* YBS3 [C2/m]: DFT-PBEsol (remark: without LO-TO splitting) highest optical phonon frequency at Γ 686 1/cm
* AlGaSSe2 [R3m]: PET-OMat-S+D3(BJ) (machine-learned potential) (remark: without LO-TO splitting) highest optical phonon frequency at Γ 405 1/cm
* Mo2SSeTe2 [Pm], on the lattice of Ti2SSeTe2: r2SCAN+rVV10 (remark: without LO-TO splitting) highest optical phonon frequency at Γ 378 1/cm
* CaIrRhO6 [P312]: DFT-PBEsol (remark: without LO-TO splitting) highest optical phonon frequency at Γ 656 1/cm
* SnGe6Si [P3m1], at 0.5 GPa: DFT-PBEsol (remark: without LO-TO splitting) highest optical phonon frequency at Γ 362 1/cm
* YClBr2 [C2/m], +2.25% biaxial strain in the (001) plane, other dimensions held: HSE06+D3 (remark: without LO-TO splitting) highest optical phonon frequency at Γ 257 1/cm
* BaNiZnH6 [P-6m2]: DFT-r2SCAN (remark: without LO-TO splitting) highest optical phonon frequency at Γ 1491 1/cm
* CrNi2Ag [P4/mmm], at 2.5 GPa: DFT-HSE06 (remark: without LO-TO splitting) highest optical phonon frequency at Γ 301 1/cm